Calculated properties

DFT (r2SCAN) run on HoGa2 (holmium digallide) [No. 191], (0001) surface plane finished: E_surf = 1.64 J m⁻²
DFT (r2SCAN) run on trirutile-type magnesium bismuthate(213) slab finished: E_surf = 1.02 J m⁻²
DFT (r2SCAN) run on Na2ZnSiS4(101) slab [No. 82] (remark: perhaps lowered by a distortion) finished: E_surf = 0.41 J m⁻²
DFT (r2SCAN) run on Pr2Ti3O8Br2(110) slab [No. 60] finished: E_surf = 0.45 J m⁻²
DFT (r2SCAN) run on ThNi5Si3(201) slab [No. 62], no spin finished: E_surf = 1.96 J m⁻²
DFT (r2SCAN) run on NbMo [Pm-3m], (210) surface finished: E_surf = 3.05 J m⁻²
DFT (r2SCAN) run on AgAlSnS4(001) slab [No. 95] finished: E_surf = 0.50 J m⁻²
DFT (r2SCAN) run on Cd2ZnTe3(010) slab [No. 9] finished: E_surf = 0.28 J m⁻²
DFT (r2SCAN) run on HgSc16Ge7Se32(210) slab [No. 215] finished: E_surf = 0.54 J m⁻²
DFT (r2SCAN) run on V20Si4C7P(130) slab [No. 35] finished: E_surf = 3.07 J m⁻²
DFT-PBEsol run on spinel CdRh2O4(311) slab finished: E_surf = 1.54 J m⁻²
r²SCAN+rVV10 run on Mg2ZnS3(33-1) slab [No. 9] finished: E_surf = 0.74 J m⁻²
DFT (r2SCAN) run on Y2In [Pnma], (103) surface finished: E_surf = 1.08 J m⁻²
r²SCAN+D4 run on VS3(10-2) slab [No. 11] (remark: may be polar) finished: E_surf = 0.39 J m⁻²
DFT (r2SCAN) run on In7Te10(21-31) slab [No. 155] (remark: perhaps lowered by a distortion) finished: E_surf = 0.32 J m⁻²
DFT (r2SCAN) run on V5SiC2 [I4/mcm], (211) surface finished: E_surf = 2.96 J m⁻²
DFT (r2SCAN) run on AcCu2Zn9(101) slab [No. 141] finished: E_surf = 1.34 J m⁻²
DFT (r2SCAN) run on tetragonal AIS(102) slab finished: E_surf = 0.49 J m⁻²
r²SCAN+rVV10 run on 6H-perovskite Ba3MgSb2O9(10-11) slab (remark: may be polar) finished: E_surf = 1.37 J m⁻²
DFT (r2SCAN) run on HfMoP [P-62m], (30-31) surface finished: E_surf = 2.55 J m⁻²
DFT (r2SCAN) run on layered perovskite Sr2MoO4(001) slab [No. 139] finished: E_surf = 0.86 J m⁻²
DFT (r2SCAN) run on BaLaCuS3(131) slab [No. 63] finished: E_surf = 0.62 J m⁻²
DFT (r2SCAN) run on Ag3AsSe3 [R3c], (10-11) surface finished: E_surf = 0.20 J m⁻²
DFT (r2SCAN) run on U3Ge(221) slab [No. 221] finished: E_surf = 1.51 J m⁻²
DFT (r2SCAN) run on Pd8Au3(51-1) slab [No. 12] finished: E_surf = 1.37 J m⁻²
r²SCAN+rVV10 run on SrAlSnH(01-11) slab [No. 156] (remark: may be polar) finished: E_surf = 1.00 J m⁻²
DFT (r2SCAN) run on Pt5GeP(001) slab [No. 123] (remark: perhaps lowered by a distortion) finished: E_surf = 1.05 J m⁻²
DFT (r2SCAN) run on Ir2TaGa [P4/mmm], (103) surface finished: E_surf = 2.19 J m⁻²
DFT (r2SCAN) run on Sc5S7(001) slab [No. 12] finished: E_surf = 0.54 J m⁻²
DFT (r2SCAN) run on inverse Heusler Fe2CoGa(210) slab finished: E_surf = 2.11 J m⁻²
DFT (r2SCAN) run on Zn16Si16Sb31O(11-1) slab [No. 5] finished: E_surf = 0.54 J m⁻²
r²SCAN+rVV10 run on SbPO2F6(111) slab [No. 2] finished: E_surf = 0.12 J m⁻²